[r2SCAN+rVV10] SrO-terminated tetragonal SrTiO3 (001), originally clean, after adsorbing 2.5 HBr per square nanometre, 1.21 nm² slab cell: initial-state mean Bader charge of the surface oxygen atoms that go on to bond 1 added H = -1.39 e, Q_Bader (mean, after modification) of surface O bonded to 1 added H = -1.39 e, mean length of the intact back bonds to Sr, Ti before the modification (surface O bonded to 1 H of the added atoms) = 2.504 Å, mean length of the intact back bonds to Sr, Ti after the modification (surface O bonded to 1 H of the added atoms) = 2.480 Å
[r2SCAN+rVV10] restructured C54 TiSi2(001) with 15.3 N nm⁻² adsorbed on the initially bare surface, 1.57 nm² slab cell (remark: a rebuilt layer, which a real surface needn't reach): initial-state mean Bader charge of the surface titanium atoms that go on to bond 1 added N = 1.27 e, Q_Bader (mean, after modification) of surface Ti bonded to 1 added N = 1.39 e, mean interatomic distance prior to modification along the retained back-bonds to Si and Ti neighbours, for surface Ti later bound to 1 newly introduced N = 2.702 Å, avg. length of intact Ti–Si/Ti–Ti back bonds, after modification, surface Ti with 1 added N = 2.734 Å
[r2SCAN+rVV10] H adsorbed on clean GaN(10-10), coverage 2.0 nm⁻², 0.99 nm² slab cell: initial-state mean Bader charge of the surface nitrogen atoms that go on to bond 1 added H = -1.59 e, Q_Bader (mean, after modification) of surface N bonded to 1 added H = -1.48 e, mean N–Ga back-bond length before modification, for back bonds that stay intact, surface N bonded to 1 of the added H = 1.858 Å, mean N–Ga back-bond length after modification, intact back bonds of surface N bonded to 1 added H = 1.949 Å